Computed values

* a-HfO2 with an OH site density of 6.7 sites/nm², reaction O-H* + HfCl4 → O-HfCl3* + HCl at a full inhibitor layer of pyrrole (bound by pyrrole + OH* → C4H4N* + H2O; 3.3 per nm²), less one molecule per cell,, 10 Pa gas pressure, 1.19 nm² cell: transition-state theory on r²SCAN+rVV10 (remark: not checked against measurements; one patch of a glass that a learned potential made; with estimated vibrations) Arrhenius activation energy Ea with the adsorbed state as initial state, T = 250 °C 1.44 eV, log10 A (s⁻¹), reaction from the adsorbed state, 250 °C 13.1, log10 of the surface reaction rate constant relative to the adsorbed state, k in s⁻¹, T = 250 °C -0.8, log10 of the rate constant of the reverse reaction in s⁻¹ at 250 °C 10.7, decadic logarithm of the reaction probability per incident molecule at 250 °C 0.0
* monoclinic zirconia, Zr vacancy (V(Zr)), total spin moment of 0 μB in the 0 charge state and 1 μB in the -1 charge state: HISS configuration coordinate displacement ΔQ for the 0/-1 transition 5.10 amu^½ Å, ΔR_max between charge states 0 and -1 0.83 Å
* bare wurtzite ZnO(10-10), ordered monolayer of the phosphonic acid C18H39O3P (R-PO(OH)2 → RPO3H* + H*, R = octadecyl, H* on a surface anion), 2.98 molecules per nm², 1 per cell: optB88-vdW on rev-vdW-DF2 geometries (remark: not checked against measurements) monolayer formation energy per molecule from the uncoated substrate and the vapor (negative values favorable) -5.27 eV
* P at the (10-11)[1-210] symmetric tilt grain boundary in hcp Ru, substitutional (Ru replaced), solute loading 1.52 atoms per nm²: LAK + Landauer transport (remark: the same calculation in r2SCAN missed its lab check on pure metals' clean boundaries; may not be converged) solute-induced increase in specific grain boundary resistance 0.177 fΩ m², RA 0.465 fΩ m², mean electron reflection probability 43.1 %, Landauer–Büttiker conductance per unit area 0.9264 ×10¹⁵ S/m²
* Ta(CH3C(CH2)CH3)F4/Al3Ta(110) (Al-terminated): optB88-vdW//rev-vdW-DF2 (remark: the same calculation in rev-vdW-DF2 missed its lab check) formation energy (reference phases: Ta(s), CH4(g), HF(g), H2(g)) -3.80 eV
* gas-phase reaction Ni(C2Me2)(CO)3 → Ni(C2Me2)(CO)2 + CO, C2Me2: 2-butyne: ωB97M(2)//PBE0-D3(BJ) (remark: this method missed its lab check) bond-breaking enthalpy at 298 K 83.8 kJ mol⁻¹
* fluorinated α-Al2O3(0001) with 15.3 F/nm², reaction Al* + 3 F* + 2 Hdmae(g) → Al vacancy + AlF(dmae)2(g) + 2 HF(g) (dmae = 2-dimethylaminoethoxide) at a top Al atom (originally bonded to 3 O and 3 F), 1.37 nm² surface cell: RPBE//r²SCAN+rVV10 (remark: r2SCAN+rVV10 missed its lab check on which materials etch) energy of the overall reaction per atom removed 2.29 eV
* electron-attachment-induced fragmentation of vapor-phase TaCl4I into TaCl4⁻ and neutral I: r²SCAN-D4//ωB97X-D3(BJ) (remark: not checked against measurements; includes a large, rough spin-orbit shift; a ground state's spin is unsure) thermodynamic threshold energy at 0 K 0.57 eV
* a-Si3N4 with an areal density of 4.3 per nm² for NH2 and 4.3 per nm² for NH, reaction N-H* + Ge2H6 → N-GeH2(GeH3)* + H2, 1.16 nm² supercell: ωB97M-V//r²SCAN+rVV10 (remark: r2SCAN+rVV10 missed its lab check on barriers; its edge-sharing tetrahedra may be unusually reactive; one patch of a glass that a learned potential made; the slab has a lower form) ΔE‡ (from the adsorbed state) 2.05 eV, ΔE‡ relative to the separated reactants 1.48 eV
* electron-attachment-induced fragmentation of vapor-phase Ta(CF3)Cl4 into Ta(CF3)Cl3⁻ and neutral Cl: B2GP-PLYP-D3(BJ)//ωB97X-D3(BJ) (remark: not checked against measurements) thermodynamic threshold energy at 0 K 1.64 eV
* Al4Ca (#139): r2SCAN (remark: not checked against measurements) contribution of closed hole sheets to the total Fermi surface area 47 %, SF,open/SF,total 39 %, closed electron pocket share of the Fermi surface area 14 %
* MoO2Cl2 on fluorinated bixbyite Y2O3(111) (3.1 bridging F/nm²), molecular adsorption, coverage 0.52 nm⁻²: r²SCAN+rVV10 (remark: at best metastable, as a reacted form is lower in r2SCAN+rVV10) total Bader charge summed over the adsorbate atoms, net of nuclear charge -0.40 e, vacuum-level change caused by the adsorbate 0.69 eV
* hydrogenated amorphous silicon carbonitride (SiCN:H) with 21% H (modelled as Si46N32C26H28), one HF molecule, at one cell's bottleneck, in a ring of 9 Si, 4 C and 5 N atoms, centred 1.35 Å from the nearest atom of the undisturbed glass, closest contact H to H 1.80 Å: r²SCAN+rVV10 (remark: the glass is a bond-switching model; for the intact gas, which may also react with the glass) diffusion jump length λ 6.0 Å, max. net displacement of a matrix atom in the diffusion jump 0.3 Å, energy barrier for that single jump from its higher-energy side at coarser settings 1.41 eV, ΔE‡ for that one hop from the deeper to the shallower site (coarser settings) 1.70 eV
* gaseous Mo(C2H4)(CO)⁺, sextet, cation of: carbonyl(ethylene)molybdenum: r²SCAN-D4//ωB97X-D3(BJ) (remark: the doublet is spin-contaminated, so the true gap may differ much; a ground state's spin is unsure) electronic energy of the doublet state relative to the sextet state 0.34 eV
* gaseous Rh(OAc)⁺, cation of: (acetato)rhodium: ωB97M-V//ωB97X-D3(BJ) ground-state multiplicity 2
* the third transition state in the aqueous cleavage of the Si-Si bond of SiH2(OH)-SiH2PH2 (a cluster model of phosphorus-doped silicon) by OH⁻, 3 further explicit waters, etchant at 1 mol/L, associative path; at this point: H transfer: B3LYP-D4/C-PCM r(Si–Si_leaving) 4.049 Å, magnitude of the imaginary wavenumber 1070 1/cm